Q: What does r2SCAN meta-GGA give for O interstitial in an amorphous Ga-Zn mixed oxide (Ga:Zn = 2:1 by moles of metal) (site of a peroxide dumbbell at defect charge 0, one O lying 1.89 Å from Ga and 2.22 Å from Zn, its partner 1.86 Å from Ga and 2.05 Å from Zn, Fermi level at EC, half of one O2 molecule as reference) (remark: a learned potential made the glass; not checked against measurements, and a related check on crystals missed; a single hole may be bound too weakly; one site in one model)?
A: The ΔEf (charge -1) is -0.43 eV.

Q: What does transition-state theory on r2SCAN+rVV10 give for the reaction MoO2Cl2 → MoO2Cl* + Cl* at a full inhibitor layer of 3-hexyne (bound by hexyne → C6H9* + ½ H2; 2.7 per nm²), less one molecule per cell, on bare Cu(111) (1.48 nm² cell, gas at 10 Pa) (remark: not checked against measurements; from a constrained structure, not a true saddle; the inhibitors move aside, over an unknown barrier; the product can fall back, so it assumes a further step that takes 1 s; with estimated vibrations)?
A: The log10 of net reaction events per site per second at 250 °C, disregarding competing reactions is 4.1, the log10 of net reaction events per site per second at 400 °C, disregarding competing reactions is 2.7 and the log10 of net reaction events per site per second at 550 °C, disregarding competing reactions is 0.0.

Q: What does ωB97M-V/SMD//B3LYP-D4 give for Ge–H bond cleavage in the germanium cluster model GeH(GeH3)2-H by OH⁻ in aqueous solution (6 extra explicit H2O, [etchant] = 1 M, direct route, no adduct) (remark: this method missed its lab check; no saddle was found, so a constrained structure stands in for it)?
A: The ΔG(TS1) vs. separated reactants (Ge-O forms, Ge-H breaks, 25 °C) is 116.5 kJ/mol.

Task: estimate the r2SCAN meta-GGA result for an O atom (bonded to 2 In and 2 Ga; 2.93 Å from the defect) at an O vacancy (charge +2; the missing O was bonded to 2 In and 2 Ga; nearest metals Ga at 2.2 Å, In at 2.6 Å, In at 2.7 Å, Ga at 2.7 Å and Ga at 3.4 Å) in amorphous In-Ga-O with In:Ga = 2:1 (remark: such values missed their lab check; a learned potential made the glass).
Answer: oxygen-17 quadrupolar coupling C_Q -2.99 MHz and asymmetry ηQ of the quadrupole coupling tensor 0.28

Task: estimate the r2SCAN+rVV10 result for a C atom (bonded to H and 2 C; one of 3 alike) of intact adsorbed MgCp2 on α-cristobalite SiO2(101) slab with single (Q3) silanols at a coverage of 4.9 nm⁻² (adsorbate coverage of 0.61 per nm²) (remark: partly dissociated, with a bond stretched by over 18%).
Answer: C-H bond distance 1.08 Å, d(C–C) 1.41 Å and Δz above the uppermost heavy atom of the adsorbate-free surface 2.4 Å

Q: What does ωB97M-V//r2SCAN+rVV10 give for the reaction LaBr* + F* + HBr(g) → LaBr2* + HF(g) at a top La atom (originally bonded to 9 F) on (0001) facet of LaF3 (1.33 nm² supercell) (remark: not checked against measurements)?
A: The reaction energy of ligand uptake is -0.28 eV.

Task: estimate the RPBE//rev-vdW-DF2 result for CH2NH(ads) → CHNH(ads) + H(ads) on RhAl(110) with mixed Al/Rh termination (remark: not checked against measurements).
Answer: ΔE of reaction with adsorbates at infinite separation -0.22 eV

Q: What does r2SCAN+rVV10//rev-vdW-DF2 give for SiH3OCH(CH3)2* dissociation into SiH2OCH(CH3)2* and H* on the Si-terminated C49-TiSi2(021) surface (a < c < b) (remark: the same calculation in rev-vdW-DF2 missed its lab check; the barrier may be too low, as DFT didn't follow the whole path)?
A: The barrier height from the adsorbed reactant to the transition state is 0.17 eV and the TS energy vs. gas-phase reactant is -0.45 eV.

Q: What does scalar-relativistic CCSD(T) give for an isolated pair of neutral K and Cd atoms (lowest electronic state found, head-on collision, by centre-of-mass energy) (remark: not checked against measurements)?
A: The distance of closest approach at 1 eV is 2.592 Å, the distance of closest approach at 3 eV is 2.196 Å, the distance of closest approach at 10 eV is 1.757 Å, the distance of closest approach at 30 eV is 1.415 Å, the distance of closest approach at 100 eV is 1.083 Å and the distance of closest approach at 300 eV is 0.823 Å.

Task: estimate the rev-vdW-DF2 result for a substitutional I atom in the top layer of Pd(100) (I moves off-site on relaxation).
Answer: height h of I above the top atoms of the bare surface 0.91 Å, I off-centering distance 0.91 Å, I–Pd NN distance 2.83 Å, net Bader charge of I 0.01 e and maximum atomic displacement d_max in the host 0.07 Å

Q: What does RPBE//rev-vdW-DF2 give for the reaction Ru(CH2CHCH2)2(cod)* + O* → Ru(CH2CHCH2)(cod)* + CH2CHCH2O* on Ru(0001) (cod: 1,5-cyclooctadiene) (remark: only an estimate, as no saddle converged)?
A: The activation energy relative to the separately adsorbed reactants is 1.60 eV.

Q: What does r2SCAN with HSE06 band edges give for a Pd interstitial defect (Pd_{i}) in monoclinic Ga2O3 (dopant-favourable growth limit, μ_Pd − μ_Pd(elemental) = 0 eV) (remark: a lower state may be missing; an unsure finite-size correction; not checked against measurements)?
A: The E_form at the VBM (q = +4) is -3.01 eV and the E_form at the VBM (q = +3) is -1.37 eV.

Task: estimate the HSE06 hybrid DFT result for the Ge vacancy (VGe) in zinc blende SiGe (an ordered alloy, charge -1, spin 1/2, about Cs symmetry, nucleus: Ge with 4 Si at 2.40 to 2.47 Å, 5.62 Å from the atom with the most spin) (remark: a lower, rearranged state exists; the state is in doubt; the ground state is unsure; the isotropic part lacks core polarization).
Answer: ⁷³Ge principal hyperfine coupling constant of smallest magnitude -21.5 MHz, ⁷³Ge A-tensor principal component (second largest in magnitude) -22.2 MHz and ⁷³Ge principal hyperfine coupling constant (largest in magnitude) -30.7 MHz

Task: estimate the ωB97M-V/SMD//B3LYP-D4 result for the reaction in which aqueous peracetic acid oxidizes the silicon–hydrogen bond of the Si(GeH3)2(SiH3)-H cluster model for SiGe (3 additional explicit water molecules, 1 M etchant, single-step oxidation) (remark: this method missed its lab check; B3LYP-D4 and ωB97M-V disagree, so the saddle may be misplaced; probably too high, as this functional overestimates saddles with a long O-O bond).
Answer: Gibbs free energy barrier at 25 °C (largest rise from the reactants or any preceding minimum) 140.0 kJ/mol, log10 of the pseudo-first-order Eyring rate constant per bond in s⁻¹ at 25 °C and 1 mol/L etchant -11.7 and log_10 of the second-order transition-state theory rate constant per bond in M⁻¹ s⁻¹ (25 °C, dilute limit) -11.7

Q: What does rev-vdW-DF2//r2SCAN+rVV10 give for the reaction MoCl5 → MoCl4* + Cl* at a full inhibitor layer of bis(dimethylamino)dimethylsilane (bound by SiMe2(NMe2)2 + H* → SiC4H12N* + C2H7N; 2.0 per nm²), less one molecule per cell, on amorphous TiO2 film surface with an areal OH density of 4.1/nm² (surface cell area 1.46 nm²) (remark: not checked against measurements; a product has no bond to the surface, and might desorb; one patch of a glass that a learned potential made)?
A: The energy change of reaction from isolated reactants to adsorbed products is -1.52 eV.

Q: What does HISS give for Cd substituting for Si (CdSi) in beta-Si3N4 (total spin moment of 1 μB in the -1 charge state and 0 μB in the -2 charge state) (remark: this method missed its lab check)?
A: The ε(-/2-) − Ev is 1.93 eV and the Ec − ε(-/2-) is 4.69 eV.

Task: estimate the HISS result for P substituting for Hf (PHf) in monoclinic HfO2 (M_tot = 0 μ_B at q = +1, M_tot = 1 μ_B at q = 0, metastable state at q = +1) (remark: one charge is never the lowest (negative U); one vibration describes it poorly; such values missed their lab check).
Answer: Huang–Rhys factor in charge state +1, starting from the geometry of charge state 0 44, ħΩ (charge +1, +1/0 configuration coordinate) 71 meV and ħΩ (charge 0, +1/0 configuration coordinate) 34 meV

Task: estimate the r2SCAN+rVV10 result for the reaction PH3(g) → PH2* + H* (dissociative adsorption) at the two atoms of one dimer (bare Ge and bare Ge) on clean (2×1)-reconstructed Si0.75Ge0.25(001) under −1.0% epitaxial strain, matched to Si (2.36 nm² supercell) (remark: one random arrangement of the alloy).
Answer: zero-point energy correction to the transition-state energy relative to the separated reactants -0.02 eV and zero-point energy correction to the reaction energy from the separated reactants to the product 0.04 eV

Task: estimate the DFT (PBEsol) result for Hg substituting for Al at the Σ7 (321)[-111] symmetric tilt grain boundary in fcc Al (mercury at an areal density of one atom per 0.30 nm² of interface, tensile loading normal to the interface at 0 K, no transverse strain allowed, 52-site bicrystal with a minimum width of 4.9 Å and interfaces 14 Å apart) (remark: not checked against measurements; the boundary with Hg rearranged before its highest stress; too small to tell from the scatter between runs).
Answer: ideal tensile strength change vs. pristine GB -9.3 %

Q: What does rev-vdW-DF2//PBE0-D3(BJ) give for the gas-phase reaction CH2CCHC(CH2)OH → CH2C(OH)CHCCH + H (remark: not checked against measurements)?
A: The reaction enthalpy at 298 K is 348.1 kJ/mol.

Task: estimate the r2SCAN-D4//ωB97X-D3(BJ) result for gaseous FeBr2(CO)4 (name: dibromotetracarbonyliron) (remark: not checked against measurements).
Answer: VIE 8.62 eV, ionization energy (adiabatic) 8.64 eV, vertical electron affinity 1.72 eV, adiabatic electron affinity EA_ad 2.53 eV and vertical detachment energy (VDE) of the anion 3.26 eV

Task: estimate the r2SCAN-D4//ωB97X-D3(BJ) result for gaseous MoF2⁻ (sextet, anion of: molybdenum difluoride) (remark: a ground state's spin is unsure).
Answer: Eel(quartet) − Eel(sextet) 0.54 eV

Task: estimate the HSE06 on r2SCAN geometries result for an In atom (bonded to 5 O and 1 H; to 6 O without the defect; 2.07 Å from the defect) at interstitial H (charge -1; as H on metal; nearest metals Zn at 1.7 Å, Zn at 1.8 Å, In at 2.1 Å, In at 3.1 Å and In at 3.3 Å) in amorphous In-Ga-Zn oxide (In:Ga:Zn = 2:1:1) (remark: such values missed their lab check, which had only other elements; a learned potential made the glass; usually not the lowest form at this charge).
Answer: indium-115 quadrupolar coupling C_Q -179 MHz

Q: What does LAK on r2SCAN geometries give for an O atom (bonded to 1 In, 1 Ga and 1 Zn; 2.79 Å from the defect) at an O vacancy holding one H (charge +1; as H on metal; the missing O was bonded to 1 In and 2 Zn; nearest metals Zn at 1.8 Å, In at 2.0 Å, Zn at 2.8 Å, Zn at 2.9 Å and Zn at 3.0 Å) in a-In–Ga–Zn–O with cation ratio In:Ga:Zn = 1:1:2 (remark: such values missed their lab check; a learned potential made the glass)?
A: The oxygen-17 quadrupolar coupling C_Q is 5.94 MHz.